Simulation summary

Ca2GaAlSi2 [P3m1] was studied in DFT-PBEsol, where its clean-limit London penetration depth equals 72 nm, its intrinsic coherence length ξ0 equals 47 nm, its superconducting gap variation over the Fermi surface equals 86 % and its λ⟨ω²⟩ equals 226 meV².